Formula & Case & Functional & Remark & Quadrupole coupling C_Q of ¹⁷O [MHz] \\
\hline
InGaZnO₄ (amorphous, quench rate = 3 K/ps) & O atom (bonded to 1 In, 1 Ga and 1 Zn; 3.46 Å from the defect) at an O vacancy holding two H (charge 0; as two H on metals; the missing O was bonded to 2 In and 1 Ga; nearest metals Ga at 1.9 Å, In at 2.0 Å, In at 2.5 Å, Zn at 3.1 Å and Ga at 3.4 Å) & LAK on r2SCAN geometries & such values missed their lab check; a learned potential made the glass & 3.22 \\